DFT results

formula; space group; theory; remark; result
intermetallic YNi2Au3; P6/mmm, #191; DFT (r2SCAN); -; "D_calc 12.64 g/cc; energy relative to competing phases 208 meV/atom; E_coh 4.25 eV/atom; N(EF) 0.35 per eV per atom"
MnFe6In4AlO18; Amm2, #38; r2SCAN+U+rVV10; -; mean atomic volume 11.2 Å3/atom
Mn2Ga2Sn3Si2 (manganese gallium tin silicide); I4/mmm, #139; DFT (r2SCAN); -; mean atomic volume 18.0 Å3/atom
Zr3CO4; P2_1/m, #11; r2SCAN+rVV10; -; total magnetic moment per atom 0.00 μB/atom
BaMo2Te4 (barium molybdenum telluride); P-1, #2; DFT (r2SCAN); -; "D_calc 6.77 g/cc; E_coh 3.84 eV/atom"
Hg2Te (mercury telluride); P3m1, #156; PET-MAD, harmonic, on a structure that the potential relaxed and DFT didn't; -; "wavenumber of the lowest-lying q = 0 optical phonon computed with an ML potential (negative for an unstable mode) 2 cm^-1; highest Γ-point phonon frequency without LO-TO splitting (machine-learning potential) 134 cm^-1; lowest phonon frequency at cell-doubling wavevectors from a machine-learning potential (negative if imaginary) 1 cm^-1; upper limit of the phonon spectrum predicted by an ML potential 147 cm^-1"
intermetallic Ti2MoGa; Fm-3m, #225; DFT (r2SCAN); -; total magnetic moment per atom 0.00 μB/atom
Sc5Co2Pd4Sn2Sb3; I-4m2, #119; DFT (r2SCAN); the magnetic order is undecided; "site magnetic moment (max.) 1.56 μ_B; volume magnetization μ0M 0.00 T; unsigned degree of spin polarisation at EF 0.00 %; energy change from FM to the most stable non-FM ordering 0.0 meV per magnetic atom"
(100) intermetallic Fe5Ga3 surface; I4/mmm, #139; DFT (r2SCAN); -; specific surface energy 1.77 J/m2
AuGaSiO5; Pmma; r2SCAN+rVV10; -; mean atomic volume 12.3 Å3/atom
Ti2Zn3Si; C2/c; DFT (r2SCAN); -; "D_calc 6.10 g/cc; energy relative to competing phases 59 meV/atom; E_coh 3.45 eV/atom; N(EF) 0.38 per eV per atom"
InWN3 (indium tungsten nitride); R3m, #160; DFT (r2SCAN); -; heat of formation -0.01 eV/atom